## BaHCl [P4/nmm], neutral H interstitial, 24-atom cell
optB88-vdW results
total magnetization of the cell: 1 μ_B
maximum atom-resolved spin moment: 0.184 μ_B

## B3C6PN2 [No. 1], nitrogen-site oxygen (site 2 of 2), 1 in 8
r2SCAN+D4 results
total magnetization of the cell: 1 μ_B
maximum atom-resolved spin moment: 0.282 μ_B

## HgInAlTe4 [I-4], neutral Te-on-In antisite, 35-atom cell
DFT (PBEsol) results
total magnetization of the cell: 0.934 μ_B
maximum atom-resolved spin moment: 0.177 μ_B

## KMgP [No. 129], neutral native phosphorus interstitial, 24-atom cell
DFT (r2SCAN) results
remark: doubtful
total magnetization of the cell: 0.111 μ_B
maximum atom-resolved spin moment: 0.015 μ_B

## gamma-Si3N4 [Fd-3m], neutral N vacancy, 28-atom cell
revPBE results
remark: doubtful
total magnetization of the cell: 0.334 μ_B
maximum atom-resolved spin moment: 0.034 μ_B

## Mg2CdZn3O6 [No. 156], oxygen-site nitrogen (site 3 of 6), 1 in 18
LAK results
total magnetization of the cell: 1 μ_B
maximum atom-resolved spin moment: 0.539 μ_B

## YSi2NbO8 [I-4], In substituting for Si (site 2 of 2), 1 in 4
DFT (PBEsol) results
total magnetization of the cell: 1 μ_B
maximum atom-resolved spin moment: 0.221 μ_B

## magnesite (MgCO3) [No. 167], neutral magnesium monovacancy, 40-atom cell
LAK results
total magnetization of the cell: 2 μ_B
maximum atom-resolved spin moment: 0.163 μ_B

## Al3NO3 [No. 166], nitrogen-site carbon, 1 in 4
DFT (PBEsol) results
remark: doubtful
total magnetization of the cell: 0.998 μ_B

## open-framework Si (Si24), neutral silicon vacancy (site 1 of 3), 36-atom cell
SCC-DFTB (tight binding) results
remark: doubtful: the moment doesn't fit the electron count, so bands are partly filled on this k-mesh
total magnetization of the cell: 0.845 μ_B
maximum atom-resolved spin moment: 0.527 μ_B

## tetragonal ZrO2, neutral zirconium monovacancy, 48-atom cell
DFT (r2SCAN) results
total magnetization of the cell: 4 μ_B
maximum atom-resolved spin moment: 0.746 μ_B

## C, Li substituting for C in a sheet, 2.08% Li
r2SCAN+rVV10 results
remark: doubtful: the moment doesn't fit the electron count, so bands are partly filled on this k-mesh
total magnetization of the cell: 2 μ_B
maximum atom-resolved spin moment: 0.238 μ_B

## rutile TiO2 [No. 136], neutral fluorine interstitial defect, 24-atom cell
DFT (PBEsol) results
total magnetization of the cell: 1 μ_B
maximum atom-resolved spin moment: 0.401 μ_B

## CdTe [I-4m2], In substituting for Cd, under +0.75% of biaxial strain in the (001) plane, 1 in 16
SCAN results
remark: doubtful: the moment doesn't fit the electron count, so bands are partly filled on this k-mesh
total magnetization of the cell: 0.500 μ_B
maximum atom-resolved spin moment: 0.094 μ_B

## ordered Sn1.5Ge1.5N4 [No. 166], neutral native nitrogen interstitial, 28-atom cell
DFT (PBEsol) results
remark: doubtful: the moment doesn't fit the electron count, so bands are partly filled on this k-mesh
total magnetization of the cell: 0.727 μ_B
maximum atom-resolved spin moment: 0.280 μ_B

## scheelite HfGeO4, germanium-site indium, 1 in 4
DFT (PBE) results
total magnetization of the cell: 1 μ_B
maximum atom-resolved spin moment: 0.094 μ_B

## In6AlAs7 [No. 119], neutral arsenic monovacancy (site 2 of 4), 28-atom cell
DFT (PBE) results
remark: doubtful
total magnetization of the cell: 0.387 μ_B
maximum atom-resolved spin moment: 0.075 μ_B

## ordered ZrGe0.5Si0.5O4 [No. 82], zirconium-site yttrium (site 1 of 2), 1 in 4
DFT (PBEsol) results
remark: doubtful
total magnetization of the cell: 0.003 μ_B
maximum atom-resolved spin moment: 0.002 μ_B

## MgAl2H8, neutral aluminum monovacancy in a sheet, 44-atom cell
SCAN results
total magnetization of the cell: 3 μ_B
maximum atom-resolved spin moment: 0.370 μ_B

## AlN, aluminum-site lead, under +1% of biaxial strain in the (0001) plane, 4.17% Pb
revPBE+D3(BJ) results
total magnetization of the cell: 1 μ_B
maximum atom-resolved spin moment: 0.201 μ_B

## LiMnNbO4 [No. 95], neutral antisite lithium on the manganese sublattice, 28-atom cell
DFT (PBE) results
total magnetization of the cell: 14 μ_B
maximum atom-resolved spin moment: 4.357 μ_B

## NiTiTa2O8 [Imm2], Mo substituting for Ta (site 2 of 2), 1 in 6
vdW-DF-C09 results
total magnetization of the cell: 5 μ_B
maximum atom-resolved spin moment: 1.518 μ_B

## GaAl2BN4 [No. 39], neutral native nitrogen interstitial, 32-atom cell
PBEsol+D3 results
total magnetization of the cell: 1 μ_B
maximum atom-resolved spin moment: 0.249 μ_B

## ordered Ga0.25Al0.75N [No. 26], neutral hydrogen interstitial defect, 32-atom cell
r2SCAN+rVV10 results
total magnetization of the cell: 1 μ_B
maximum atom-resolved spin moment: 0.292 μ_B

## Cd5HgS5Se [No. 156], neutral cadmium monovacancy (site 1 of 5), 36-atom cell
DFT (PBEsol) results
remark: doubtful: the moment doesn't fit the electron count, so bands are partly filled on this k-mesh
total magnetization of the cell: 0.574 μ_B
maximum atom-resolved spin moment: 0.063 μ_B

## hexagonal CdS, sulfur-site bromine, 25% Br
hybrid DFT (HSE06) results
remark: doubtful
total magnetization of the cell: 0.125 μ_B
maximum atom-resolved spin moment: 0.030 μ_B

## InGaAl4N6 [P3m1], neutral Al vacancy (site 3 of 4), 36-atom cell
LAK results
remark: doubtful
total magnetization of the cell: 3 μ_B

## NaTaN2 [No. 166], neutral tantalum monovacancy, 28-atom cell
MS2 results
remark: doubtful: the moment doesn't fit the electron count, so bands are partly filled on this k-mesh
total magnetization of the cell: 4.551 μ_B
maximum atom-resolved spin moment: 0.388 μ_B

## wurtzite GaN [P63mc], neutral N vacancy, 36-atom cell
DFT (PBE) results
remark: doubtful
total magnetization of the cell: 0.421 μ_B
maximum atom-resolved spin moment: 0.034 μ_B

## spinel Na2WO4, neutral tungsten monovacancy, 56-atom cell
vdW-DF-C09 results
total magnetization of the cell: 6 μ_B
maximum atom-resolved spin moment: 1.450 μ_B

## InGaS2 [R3m], neutral In vacancy, 28-atom cell
PBE+D3(BJ) results
remark: doubtful: the moment doesn't fit the electron count, so bands are partly filled on this k-mesh
total magnetization of the cell: 0.554 μ_B
maximum atom-resolved spin moment: 0.093 μ_B

## ordered Ga1.5Al0.5O3 [No. 8], neutral gallium monovacancy (site 2 of 3), 40-atom cell
DFT (r2SCAN) results
total magnetization of the cell: 3 μ_B
maximum atom-resolved spin moment: 0.733 μ_B